Simulation summary

Crystal; System; Theory; Result
Si(100)-(2×1), with one Cl on each dimer atom; "etch step (*Ge)(*Si)(*SiCl)SiCl + HCl(g) → (*Ge)(*SiCl)SiCl2 + *SiH (HCl breaking the Si-Si back bond; Ge in place of one of the site's Si neighbours), 1.18 nm² cell"; r2SCAN+rVV10; "Si-Cl distance at the transition state (a bond that the reaction forms) 2.94 Å; Si-H distance at the transition state (a bond that the reaction forms) 1.69 Å; scissile Cl–H bond length in the transition structure 1.83 Å; scissile Si–Si bond length in the transition-state geometry 2.72 Å; lower bound on the imaginary frequency of the transition state 470 cm^-1"
α-cristobalite SiO₂(101) slab terminated by 4.9 single Si–OH groups per nm² of surface; etch step (*O)3SiH + HCl(g) → (*O)3SiCl + H2(g) (HCl replacing H), 1.63 nm² cell; r2SCAN+rVV10; "Si-Cl distance at the transition state (a bond that the reaction forms) 2.85 Å; H-H distance at the transition state (a bond that the reaction forms) 0.84 Å; scissile Cl–H bond length in the transition structure 1.82 Å; scissile Si–H bond length in the transition structure 1.74 Å; lower bound on the imaginary frequency of the transition state 484 cm^-1"